Simulation summary

Si3GeN4O2 (No. 1); r2SCAN; average distance from Ge to its 4 nearest neighbors 1.806 Å
Si2SnGe (Cc); HSE06; average distance from Ge to its 4 nearest neighbors 2.524 Å; average distance from Sn to its 4 nearest neighbors 2.613 Å